Simulation summary

When TlMoOF2 in P4/mmm, no. 123 is calculated with r²SCAN, the average volume per atom is 14.6 Å³ per atom.